DFT results

With GGA-PBEsol, we obtain for HfMoO5 (Pmc21) an effective mass of electrons of 2.19 m_0.